DFT results

## PtPd₄Yb in Cmmm
r²SCAN results
mean interatomic distance between palladium and its 6 nearest neighbouring atoms: 2.666 angstrom